Computed values

At the harmonic transition-state theory on rev-vdW-DF2 level, CH₃I* dissociation to CH₃* and I* on Mo/Si-terminated t-MoSi₂(110) (remark: this method missed its lab check on barriers) shows a log10 kf(200 °C) in s⁻¹ of 6.2, a log10 kf(300 °C) in s⁻¹ of 7.3, a log10 kf(400 °C) in s⁻¹ of 8.1, a log10 of the reverse rate constant in s⁻¹ at 300 °C, per site at unit coverages of -0.6 and a log10 of the probability of reaction per surface impingement from the gas at 300 °C of -0.1.
According to a mean-field microkinetic model on r2SCAN+rVV10//rev-vdW-DF2 (worse than guessing on published processes), thermal ALD of Mo on Mo(111) from MoO2Cl2, then SiH4 (doses: 10 Pa for 2 s then 100 Pa for 10 s, with 5 s purges) (remark: this model missed its lab check; some by-products' volatility is assumed; a real surface may go on oxidising; no growth of Mo, with solid SiO2 favoured; that may be false, as this functional puts deposition too far uphill) has a net growth per cycle (GPC) of Mo at 100 °C of 0.00 atoms/nm², a net growth per cycle (GPC) of Mo at 200 °C of 0.00 atoms/nm² and a net growth per cycle (GPC) of Mo at 300 °C of 0.00 atoms/nm².
According to rev-vdW-DF2, Hf(N(CH3)2)2(NH2)Cp adsorbed on Hf/N-terminated HfN(100) (remark: this method missed its lab check) has an energy of formation from Hf(s), CH₄(g), NH₃(g) and H₂(g) of 3.81 eV.
At the RPBE level, one adsorbed Ta atom on a (111)-oriented Au substrate compressed by 1.5% along both in-plane directions (remark: not checked against measurements; a lower route may have been missed; a lower site may have been missed; the adatom is metastable, as it's lower once it enters or rearranges the surface) shows an adatom migration barrier for hopping in the most favourable direction of 0.054 eV and an activation barrier for atomic exchange between the adatom and the surface layer of 0.028 eV.
According to HSE06-D3(BJ)//r2SCAN+rVV10, the reaction NH2* → NH* + H* (decomposition of an adsorbed fragment; the group's H moves to a surface Si atom that is bonded to its site) at the two atoms of one dimer (Si-NH2 and bare Si) on 3C-SiC(001)-2×1, otherwise covered with H (cell cross-section 1.52 nm² parallel to the surface) (remark: not checked against measurements; other bonds change too; the reference surface relaxed to a lower form) has a reaction energy (ΔE_rxn) of 2.01 eV.
At the r2SCAN meta-GGA level, a Zn atom (bonded to 4 O; to 5 O without the defect; 2.44 Å from the defect) at an O vacancy (charge +2; the missing O was bonded to 4 Zn; nearest metals Zn at 1.9 Å, Zn at 2.0 Å, Zn at 2.3 Å, Zn at 2.4 Å and Ga at 2.9 Å) in amorphous Ga-Zn oxide (Ga:Zn = 1:5) (remark: such values missed their lab check; a learned potential made the glass) shows a ⁶⁷Zn C_Q of 17.6 MHz and a quadrupolar asymmetry parameter ηQ of 0.33.
At the CCSD(T)//ωB97X-D3(BJ) level, the gas-phase ion-pair formation e⁻ + HfCp(OH)2 → Hf(OH)2⁺ + Cp⁻ + e⁻ (remark: not checked against measurements) shows a thermochemical threshold Eth(0 K) of 9.04 eV.
At the PBE0-D3(BJ)/SMD//B3LYP-D4 level, the aqueous cleavage of the Si-H bond of SiH-H on an edge of a ten-atom cage cut from silicon and capped with H, as on a (100) face (a cluster model of silicon) by OH⁻ with N(CH3)4⁺ (associative reaction path, 1 M etchant as a preformed complex, 3 added explicit waters) (remark: this method missed its lab check; the change with temperature is unreliable; B3LYP-D4 and ωB97M-V disagree, so the saddle may be misplaced) shows a log10 of the pseudo-first-order Eyring rate constant per bond in s⁻¹ at 80 °C and 1 mol/L preassociated etchant of 3.3.
At the r2SCAN meta-GGA level, an O atom (bonded to 4 In; 4.00 Å from the defect) at an O vacancy holding one H (charge +1; as H on metal; the missing O was bonded to 3 In and 1 Zn; nearest metals In at 2.3 Å, In at 2.4 Å, In at 2.4 Å, Zn at 2.7 Å and In at 2.9 Å) in amorphous InZnO_x (In/Zn = 2/1) (remark: such values missed their lab check; a learned potential made the glass; the structure isn't a minimum in HSE06; includes a lasting rearrangement of the glass) shows a ¹⁷O quadrupole coupling constant (C_Q) of -3.58 MHz and a quadrupolar asymmetry parameter ηQ of 0.81.
According to LAK with a full core hole on r2SCAN geometries, an O atom (of a hydroxyl; neighbours Ga at 1.85 Å (which has 4 O), Zn at 2.00 Å (4 O); H at 0.974 Å; 0.97 Å from the defect) at interstitial H (charge +1; as a hydroxyl; nearest metals Ga at 2.4 Å, Zn at 2.5 Å, Ga at 3.2 Å, Ga at 3.3 Å and In at 3.4 Å) in amorphous InGaZnO4 (cooled at 270 K/ps) (remark: such values missed their lab check; a learned potential made the glass) has a defect-induced shift of the same atom's O K-edge onset of 2.70 eV and an E_centroid(with defect) − E_centroid(without defect) for the same atom's O K-edge absorption of 0.89 eV.
At the r2SCAN on r2SCAN+rVV10 geometries level, a C atom (in C8H23OSb2Si2; bonded to 3 H and Si; one of 6 alike) of the adsorbed product of the step O-Sb(OEt)2* + Sb(SiMe3)3 → O-Sb(OEt)(Sb(SiMe3)2)* + SiMe3(OEt) (earlier: Sb(OEt)3 binds at O-H and loses OEt as EtOH) on OH-terminated α-cristobalite SiO₂(101) bearing 4.9 single Si–OH groups per square nanometer (coverage 0.61 × 10¹⁴ cm⁻²) (remark: the product may have lower forms; less sure, as electrons probably drifted into a level that the hole pulls down) shows a Bader charge on core-ionised C, counting the hole's positive charge of -1.36 e and a number of electrons gained by the adsorbate on core-hole formation from Bader analysis, which overestimates the charge transfer of 0.07.
According to r2SCAN meta-GGA, a Zn atom (bonded to 4 O at 1.92 to 2.05 Å) (the lower in coupling of 2 such) in amorphous Ga-Zn oxide (Ga:Zn = 1:2) (defect-free, quenched sample 5) (remark: such values missed their lab check; a learned potential made the glass; the sign means little, as η is near 1) has a ⁶⁷Zn C_Q of -22.2 MHz and a quadrupolar asymmetry parameter ηQ of 0.90.